Within PBE0-D3(BJ), the gas-phase reaction MnCl3 → MnCl2 + Cl is found to have a Mn-Cl bond length to the leaving ligand in the reactant of 2.136 angstrom, a total Wiberg-Mayer bond order to the leaving ligand of 0.73, a relaxed bond stiffness (inverse compliance) of the bond being cleaved of 240 N/m, a q_Bader(leaving ligand) in the reactant of -0.54 e and a bond snapping energy (electronic, unrelaxed fragments) of 254 kJ mol⁻¹.